DD-PBE0 on HSE06 geometries run on gallium phosphide, Cd–Mg complex (Cd_{Ga}–Mg_{Ga}), charge -1, spin 1/2, about Cs symmetry, nucleus: P with 3 Ga at 2.33 to 2.35 Å and 1 Cd at 2.52 Å, 3.92 Å from the atom with the most spin (remark: the isotropic part lacks core polarization) finished: isotropic ³¹P hyperfine coupling constant = 56.5 MHz, ³¹P anisotropic hyperfine coupling constant b (A∥ = a + 2b) = 50.9 MHz